Simulation summary

| formula | case | method | remark | result |
|---|---|---|---|---|
| single Ir-for-Si substitution in the top atomic plane of the Si/Ti-terminated C54-TiSi2(131) slab | axes a < b < c | r2SCAN+rVV10 on rescaled rev-vdW-DF2 geometries | the same calculation in rev-vdW-DF2 missed its lab check on pure metals; metastable, as a structure with a displaced host atom lies lower | formation energy of substitutional Ir on the Si site (referenced to the elemental solids) 0.63 eV; segregation energy E_seg with respect to the same type of site at a depth of 4.6 Å (negative if this site is favoured) -0.41 eV |
| substitutional zinc on an tantalum site in a-Ta40W35Si25 | mean over sites | DFT-r2SCAN | not checked against measurements; a learned potential made the glass; only 2 sites gave a value | E_f of the substitutional defect relative to bulk Zn and bulk Ta 1.10 eV |
| substitutional bismuth on an tantalum site in a-Ta50N32O18 | mean over sites | PBEsol on r2SCAN geometries | not checked against measurements; a learned potential made the glass | E_f of the substitutional defect relative to bulk Bi and bulk Ta 3.79 eV |
| substitutional H at the Ru site 2.1 Å below the Al/Ru-terminated RuAl(110) surface | H sits at the side of the vacancy, whose formation is included | RPBE on rescaled rev-vdW-DF2 geometries | the same calculation in rev-vdW-DF2 missed its lab check on pure metals | E_f(H_Ru) with μ_H = ½ E(H2, g) and μ_Ru from bulk Ru 1.17 eV; segregation energy E_seg with respect to the same type of site at a depth of 4.2 Å (negative if this site is favoured) -0.45 eV |
| substitutional platinum on an molybdenum site in a-Mo2C | mean over sites | DFT-r2SCAN | not checked against measurements; a learned potential made the glass | E_f of the substitutional defect relative to bulk Pt and bulk Mo 0.25 eV |
| substitutional Sc at the Si site 3.3 Å below the Ni/Si-terminated NiSi(010) surface | axes b < a < c | rev-vdW-DF2 | this method missed its lab check on pure metals | formation energy of substitutional Sc on the Si site (referenced to the elemental solids) -0.02 eV; segregation energy E_seg with respect to the same type of site at a depth of 5.0 Å (negative if this site is favoured) -0.32 eV |
| one Nb atom filling a single Si vacancy in the top atomic layer of the Si-terminated (10-12) facet of NbSi2 | - | rev-vdW-DF2 | this method missed its lab check on pure metals | formation energy of substitutional Nb on the Si site (referenced to the elemental solids) 1.84 eV; segregation energy E_seg with respect to the same type of site at a depth of 4.1 Å (negative if this site is favoured) -0.01 eV |
| Al_W in W(100) (site depth 3.1 Å) | - | RPBE on rescaled rev-vdW-DF2 geometries | the same calculation in rev-vdW-DF2 missed its lab check on pure metals | formation energy of substitutional Al on the W site (referenced to the elemental solids) 0.00 eV; segregation energy E_seg with respect to the same type of site at a depth of 4.6 Å (negative if this site is favoured) -0.46 eV |
| Br_Si in TiSi(210) (Si/Ti-terminated, site depth 0.7 Å) | axes b < c < a, Br relaxes off the site | r2SCAN+rVV10 on rescaled rev-vdW-DF2 geometries | the same calculation in rev-vdW-DF2 missed its lab check on pure metals | E_f(Br_Si) vs. HBr(g) − 0.5 H2(g) and solid Si 0.23 eV; segregation energy E_seg with respect to the same type of site at a depth of 5.0 Å (negative if this site is favoured) -3.04 eV |
| substitutional lanthanum on an titanium site in a-TiSi | mean over sites | PBEsol on r2SCAN geometries | not checked against measurements; a learned potential made the glass | E_f of the substitutional defect relative to bulk La and bulk Ti 1.48 eV |
| one zirconium atom incorporated on the platinum sublattice of PtSi at 1.0 Å below the silicon-terminated (011) face | axes b < a < c | BEEF-vdW on rescaled rev-vdW-DF2 geometries | the same calculation in rev-vdW-DF2 missed its lab check on pure metals | formation energy of substitutional Zr on the Pt site (referenced to the elemental solids) 0.47 eV; segregation energy E_seg with respect to the same type of site at a depth of 4.0 Å (negative if this site is favoured) -0.08 eV |
| substitutional rhenium on an nickel site in a-Ni50Zr50 | mean over sites | PBEsol on r2SCAN geometries | not checked against measurements; a learned potential made the glass; only 2 sites gave a value | E_f of the substitutional defect relative to bulk Re and bulk Ni 0.86 eV |
| Nb_Cu in Cu(100) (site depth 1.8 Å) | - | r2SCAN+rVV10 on rescaled rev-vdW-DF2 geometries | the same calculation in rev-vdW-DF2 missed its lab check on pure metals | formation energy of substitutional Nb on the Cu site (referenced to the elemental solids) 1.16 eV; segregation energy E_seg with respect to the same type of site at a depth of 5.4 Å (negative if this site is favoured) -0.08 eV |
| substitutional Zr at the Ti site 3.8 Å below the Si/Ti-terminated Ti5Si3(0001) surface | - | rev-vdW-DF2 | this method missed its lab check on pure metals | formation energy of substitutional Zr on the Ti site (referenced to the elemental solids) 0.68 eV |
| Sc in place of one Mo atom 4.6 Å below the Mo(100) surface | - | BEEF-vdW on rescaled rev-vdW-DF2 geometries | the same calculation in rev-vdW-DF2 missed its lab check on pure metals | formation energy of substitutional Sc on the Mo site (referenced to the elemental solids) 0.35 eV |
| nitrogen incorporated at one Sc lattice site 2.6 Å beneath the ScSi(010) surface (Sc-terminated) | axes c < a < b, N relaxes off the site | rev-vdW-DF2 | this method missed its lab check on pure metals | formation energy of substitutional N at the Sc site relative to NH3(g) − 3/2 H2(g) and Sc(s) 3.29 eV |
| Sc substituting for one Si atom at a depth of 2.6 Å in Si-terminated RhSi(011) (MnP structure) | axes b < a < c | rev-vdW-DF2 | this method missed its lab check on pure metals | formation energy of substitutional Sc on the Si site (referenced to the elemental solids) 0.09 eV; segregation energy E_seg with respect to the same type of site at a depth of 4.2 Å (negative if this site is favoured) -0.84 eV |
| substitutional bismuth on an zirconium site in a-Zr41Si11N48 | mean over sites | RPBE on r2SCAN geometries | not checked against measurements; a learned potential made the glass | E_f of the substitutional defect relative to bulk Bi and bulk Zr 4.51 eV |
| Nb_Ru in Ru(10-11) (site depth 4.4 Å) | - | BEEF-vdW on rescaled rev-vdW-DF2 geometries | the same calculation in rev-vdW-DF2 missed its lab check on pure metals | formation energy of substitutional Nb on the Ru site (referenced to the elemental solids) -0.63 eV |
| Ta substituting for one Co atom 1.9 Å beneath the (0001) surface of ferromagnetic Co | - | RPBE on rescaled rev-vdW-DF2 geometries | the same calculation in rev-vdW-DF2 missed its lab check on pure metals | incorporation energy of Ta in place of Co with respect to crystalline Ta and ferromagnetic crystalline Co 0.03 eV; segregation energy E_seg with respect to the same type of site at a depth of 4.0 Å (negative if this site is favoured) -0.06 eV |
| substitutional potassium on an tungsten site in a-Ni55W45 | mean over sites | DFT-r2SCAN | not checked against measurements; a learned potential made the glass; only 1 site gave a value | E_f of the substitutional defect relative to bulk K and bulk W 5.05 eV |
| Sc in place of one Ti atom 4.2 Å below the Al-terminated γ-TiAl(110) surface | indices of the four-atom cell | BEEF-vdW on rescaled rev-vdW-DF2 geometries | the same calculation in rev-vdW-DF2 missed its lab check on pure metals | formation energy of substitutional Sc on the Ti site (referenced to the elemental solids) 0.26 eV |
| substitutional tin on an tantalum site in a-Ni50Ta50 | mean over sites | PBEsol on r2SCAN geometries | not checked against measurements; a learned potential made the glass; only 2 sites gave a value | E_f of the substitutional defect relative to bulk Sn and bulk Ta 0.04 eV |
| V-for-Ru substitution in amorphous Ru70Ta30 | mean over sites | DFT-r2SCAN | not checked against measurements; a learned potential made the glass | E_f of the substitutional defect relative to bulk V and bulk Ru -0.38 eV |